Calculated properties

r2SCAN ΔSCF on r2SCAN+rVV10 geometries predicts that a C atom (in C2H6Ga; bonded to 3 H and Ga; one of 2 alike) of the adsorbed product of the step GaMe3 → GaMe2* + Me* on clean (111) surface of platinum (coverage 0.94 per nm²) (remark: not checked against measurements; the program warned about the relaxation's electronic state; the product may have lower forms) has a C 1s CLS (ref.: C bonded to 3 H and Ga in GaMe3 gas, WF of adsorbate-free surface added) of -1.28 eV, an initial-state part of the C 1s shift (relative to C bonded to 3 H and Ga in gaseous GaMe3, after adding the adsorbate-free surface's work function) of 1.13 eV and a final-state (screening) part of the C 1s shift (relative to C bonded to 3 H and Ga in gaseous GaMe3, after adding the adsorbate-free surface's work function) of -2.41 eV.

LDA on r2SCAN+rVV10 geometries gives an MFM capacitor at V = 0 (film: Pca21 Hf0.5Zr0.5O2 (001), both electrodes: TaN (111) with Ta termination) (10 cation planes thick, ordered alloy, rock-salt TaN strained to fit the film, abrupt single-domain model, polarization counted from cubic fluorite) (remark: not checked against measurements; an electrode reconstructed) an electric field in the film perpendicular to the interfaces (positive in the polarisation direction) of 3.2 MV/cm.

rev-vdW-DF2//r2SCAN+rVV10 gives the etch step XeF2(g) → 2 F (each on 1 Zr) + Xe (near the surface, with no covalent bond to it) (XeF2 breaking its Xe-F bond) on clean ZrN(100) surface (1.36 nm² cell) (remark: not checked against measurements; its electronic state is in doubt) a reaction energy with the separated reactants as the zero of energy of -8.60 eV.

HSE06 predicts that the Be_Ga–In_Ga pair in monoclinic gallium sesquioxide (charge +1, spin 1, on the Ga site with 4 O at a mean 1.84 Å and the Ga site with 6 O at a mean 2.00 Å, about C1 symmetry, nucleus: O with 1 Be at 1.76 Å, 1 Ga at 2.16 Å and 1 In at 2.26 Å, with the most spin) has a l = 1 component of the spin population in the atom's PAW sphere of 0.728 electrons.

r2SCAN gives F on O's site next to Zr on Y's site in cubic Y2O3 in Ia-3 (in its lowest form at each charge) (remark: the supercell may bias an open shell's anisotropy; not checked against measurements) a lowest (most negative or least positive) strain derivative of the formation energy among defect orientations, (001) biaxial tension, charge state +1, Fermi level at the valence band maximum of 7 meV/%, a maximum dE_f/dε over defect orientations for biaxial tensile strain in the (001) plane, q = +1, EF at the VBM of 32 meV/%, a minimum ∂E_form/∂ε over orientations, uniaxial tension along [110] with lateral relaxation, charge state +1, Fermi level at Ev of -15 meV/% and a max. dE_f/dε over orientations (uniaxial stress ∥ [110], tensile ε > 0, q = +1, EF = E_VBM) of 41 meV/%.

ωB97M-V/SMD//B3LYP-D4 gives Si–H bond cleavage in SiH(OH)2-H by F⁻ in aqueous solution (3 further explicit waters, etchant at 1 mol/L, associative path) (remark: this method missed its lab check) a ΔG‡(25 °C, largest rise from reactants or any earlier minimum) of 73.9 kJ mol⁻¹, a log10(k_Eyring/s⁻¹) per bond at 25 °C with 1 mol/L etchant of -0.1 and a common logarithm of the per-bond second-order rate constant k2 in L mol⁻¹ s⁻¹ (Eyring theory, 25 °C, infinite dilution) of -0.1.

one-shot HSE06 on r2SCAN+rVV10 orbitals and geometries predicts that a vacuum-separated Hf0.5Zr0.5O2 (101) slab containing 6 cation planes and constructed from the tetragonal structure (space group P42/nmc) (indexed on a 3.6 × 3.6 × 5.2 Å cell, Hf and Zr in alternate planes, bare, doped with 1 Si for Hf per 45 Å² cell, dopants in the outermost cation layer) (remark: the same calculation in r2SCAN+rVV10 missed its lab check; the doped film is only metastable) has a silicon segregation energy ΔE_seg (zero at the film center, negative = more stable) of -0.487 eV per Si.

LAK on r2SCAN geometries gives a Ga atom (neighbours O at 1.89, 1.95, 1.95 and 2.03 Å; H at 1.62 Å; nearest metal Ga at 2.76 Å; 1.62 Å from the defect) at an O vacancy holding two H (charge 0; as two H on metals; the missing O was bonded to 2 Ga and 2 Zn; nearest metals Ga at 2.2 Å, Ga at 2.4 Å, Zn at 2.5 Å, Zn at 2.6 Å and Ga at 3.6 Å) in amorphous gallium zinc oxide with an atomic Ga:Zn ratio of 2:1 (remark: such values missed their lab check; a learned potential made the glass; the sign means little, as η is near 1) a ⁷¹Ga quadrupolar coupling constant C_Q of -21.4 MHz and an EFG asymmetry parameter η of 0.95.

LAK on r2SCAN geometries predicts that monoclinic β-Ga2O3 (C2/m) with 1.67% of the Ga atoms replaced by Nb (6.3×10²⁰ cm⁻³) (periodic array of neutral dopants, site beside 6 O, at the undoped r2SCAN lattice, site symmetry m, no spin-orbit coupling) (remark: not checked against measurements; dopant states pin the Fermi level, so the carrier count is an estimate) has a percentage contribution of niobium to the conduction band minimum (CBM) of 1.0 % and a conduction band edge spin splitting (minority minus majority) of -0.001 eV.

r2SCAN ΔSCF on r2SCAN+rVV10 geometries predicts that a C atom (in C5H7O2; bonded to 3 H and C; one of 2 alike) of reacted acetylacetone (enol) (split into C5H7O2 (on Mo) and H (on Mo)) on Mo(110), with half a layer of O in threefold hollows (2×1) (coverage 0.89 per nm²) (remark: not checked against measurements; other products may be lower) has a core-level C 1s binding-energy shift (relative to C bonded to 3 H and C in gaseous Hacac, a mean over 2 such atoms, after adding the adsorbate-free surface's work function) of -0.73 eV, an initial-state part of the C 1s shift (relative to C bonded to 3 H and C in gaseous Hacac, a mean over 2 such atoms, after adding the adsorbate-free surface's work function) of 1.38 eV and a final-state (screening) part of the C 1s shift (relative to C bonded to 3 H and C in gaseous Hacac, a mean over 2 such atoms, after adding the adsorbate-free surface's work function) of -2.11 eV.

PBEsol on HSE06 geometries predicts that an O vacancy (charge +2; 3.5 Å into the amorphous La2O3 from the interface; nearest its centre are O at 2.2 Å, O at 2.4 Å and La at 2.6 Å) in a stack of a-La2O3-coated a-HfO2 (remark: atoms' shifts narrowly missed their lab check; one small model of the interface; includes a wider rearrangement of the stack) has an initial-state contribution to the defect-induced O 1s binding-energy shift ΔEB, averaged over 3 atoms at a distance of 3.1 Å from the defect center of 0.15 eV, an initial-state O 1s XPS shift produced by the defect at a single atomic site 3.5 Å from its center of 0.19 eV, an initial-state O 1s XPS shift produced by the defect at a single atomic site 3.8 Å from its center of 0.16 eV, an initial-state O 1s XPS shift produced by the defect at a single atomic site 3.9 Å from its center of 0.24 eV, an initial-state contribution to the defect-induced O 1s binding-energy shift ΔEB, averaged over 2 atoms at a distance of 4.0 Å from the defect center of 0.17 eV and an initial-state La 3d XPS shift produced by the defect at a single atomic site 4.1 Å from its center of 0.37 eV.

PBEsol predicts that a single titanium atom on the (110) face of copper (remark: the same calculation in r2SCAN+rVV10 missed its lab check on barriers; the adatom is metastable, as it's lower once it enters or rearranges the surface) has an adatom–surface atom exchange barrier, Eex of 0.170 eV.